DFT results

Crystal  Symmetry  System  Functional  Remark  Result
Zn2Sn2As3N  C2  Zn-site Tb (Tb_Zn), equilibrated with the crystal's decomposition phases  r²SCAN with HSE06 band edges  -  E_form (EF at midgap) 1.72 eV
D022 TiAl3  -  dilute Rh impurity  r2SCAN  it replaces Ti; with a chemical potential of -1.72 eV for the replaced atom  solution energy relative to the elemental solute -1.89 eV